DFT results

r2SCAN+rVV10 run on potassium lithium aluminum chloride KLiAl2Cl8 in R-3 finished: average Bader charge of K = 0.90 e, average Bader charge of Li = 0.92 e, average Bader charge of Al = 2.46 e, average Bader charge of Cl = -0.84 e
r2SCAN+rVV10 run on Sr2CaGeN in P4/mmm finished: average Bader charge of Sr = 1.34 e, average Bader charge of Ca = 1.36 e, average Bader charge of Ge = -2.05 e, average Bader charge of N = -1.99 e
r2SCAN+U+rVV10 run on potassium magnesium manganese chloride K3MgMn2Cl9 in P-3m1 finished: average Bader charge of K = 0.90 e, average Bader charge of Mg = 1.74 e, average Bader charge of Mn = 1.47 e, average Bader charge of Cl = -0.82 e
DFT (r2SCAN) run on gold gallium germanide Au6GaGe in P-1 finished: average Bader charge of Au = -0.23 e, average Bader charge of Ga = 0.78 e, average Bader charge of Ge = 0.62 e
DFT (r2SCAN) run on V3W3Al intermetallic in P-1 finished: average Bader charge of V = 0.52 e, average Bader charge of W = -0.82 e, average Bader charge of Al = 0.91 e
r2SCAN+U run on zinc chromium oxide Zn2Cr2O7 in Cm finished: average Bader charge of Zn = 1.43 e, average Bader charge of Cr = 2.14 e, average Bader charge of O = -1.02 e
r2SCAN+U run on strontium cobalt ruthenium oxide Sr4CoRuO8 in Cmmm finished: average Bader charge of Sr = 1.60 e, average Bader charge of Co = 1.74 e, average Bader charge of Ru = 2.07 e, average Bader charge of O = -1.28 e
r2SCAN+U+rVV10 run on MnTiF6·6H2O in R-3 finished: average Bader charge of Mn = 1.63 e, average Bader charge of Ti = 2.59 e, average Bader charge of O = -1.26 e, average Bader charge of H = 0.64 e, average Bader charge of F = -0.72 e
r2SCAN+rVV10 run on rubidium potassium strontium iodide Rb3K3SrI8 in R-3m finished: average Bader charge of Rb = 0.82 e, average Bader charge of K = 0.83 e, average Bader charge of Sr = 1.55 e, average Bader charge of I = -0.81 e
DFT (r2SCAN) run on CaAg2In2 in C2/m finished: average Bader charge of Ca = 1.43 e, average Bader charge of Ag = -0.66 e, average Bader charge of In = -0.06 e
DFT (r2SCAN) run on La2Pt3In5 intermetallic in Cmc21 finished: average Bader charge of La = 1.52 e, average Bader charge of Pt = -1.50 e, average Bader charge of In = 0.29 e
DFT (r2SCAN) run on CaAl2GeO6 in C2/c finished: average Bader charge of Ca = 1.64 e, average Bader charge of Al = 2.58 e, average Bader charge of Ge = 2.47 e, average Bader charge of O = -1.55 e
DFT (r2SCAN) run on CuInGa intermetallic in P4/nmm finished: average Bader charge of Cu = -0.46 e, average Bader charge of In = 0.26 e, average Bader charge of Ga = 0.20 e
DFT (r2SCAN) run on AgBi2RuO6 in R3 finished: average Bader charge of Ag = 0.69 e, average Bader charge of Bi = 1.98 e, average Bader charge of Ru = 2.01 e, average Bader charge of O = -1.11 e
DFT (r2SCAN) run on Ta6NbCo6 intermetallic in R-3m finished: average Bader charge of Ta = 0.69 e, average Bader charge of Nb = 0.53 e, average Bader charge of Co = -0.77 e
r2SCAN+rVV10 run on P3N3Cl3F3 in Cmc21 finished: average Bader charge of P = 3.60 e, average Bader charge of N = -2.14 e, average Bader charge of Cl = -0.63 e, average Bader charge of F = -0.83 e